Computed values

rhombohedral ZnCo3 (R-3m), (11-20)-oriented surface, film thickness 7.5 Å by HISS (remark: doubtful: the cells may be in different spin or electronic states, so their differences needn't come from the stated change) => near-Fermi-level density of states (DOS, window half-width ≈ 0.2 eV) 0.185 states/eV per atom, spin polarization ratio near the Fermi energy 37.69 %, highest spin magnetic moment among all atomic sites 2.269 Bohr magnetons